Computed values

tetragonal Fe₄Ni₁₅Zn in P4/mmm | r²SCAN | shear modulus: 103 GPa | Young's modulus: 265 GPa
rhombohedral Bi₂Ge₃Se₆ in R3m | optB86b-vdW | mean atomic volume: 25.6 Å³/atom
perovskite CsCaH3 in Pm-3m | r²SCANh | calculated bandgap energy: 4.31 eV
trigonal Hf₂NbFe₈Al in P3m1 | r²SCAN | shear modulus: 87 GPa | Young's modulus: 218 GPa
orthorhombic RaBiO₂Br in Cmcm | r²SCAN+rVV10 | density: 7.57 g/cm³ | energy above the lowest-energy combination of other phases: -98 meV/atom | cohesive energy: 4.41 eV atom⁻¹
KLiBaZnF6 in F-43m | r²SCAN | density: 4.62 g/cm³ | energy above the lowest-energy combination of other phases: -1 meV/atom | cohesive energy: 4.44 eV atom⁻¹
cubic strontium magnesium tungstate in Fm3̄m | r²SCAN | bulk modulus: 146 GPa
monoclinic GeSeS in P2₁/c | HSE06+D3 | calculated bandgap energy: 2.50 eV
orthorhombic FeCo₂B in Pnma, (010) slab | r²SCAN | surface energy σ: 2.80 J m⁻²
tetragonal NbV₂O₆ in P4₂/mnm | HSE06 | calculated bandgap energy: 0.92 eV
brannerite-type MgV2O6 in C2/m | r²SCAN | calculated bandgap energy: 3.00 eV
orthorhombic Tl₄SI₂ in Pbam, (110) slab | r²SCAN+rVV10 | surface energy σ: 0.23 J m⁻²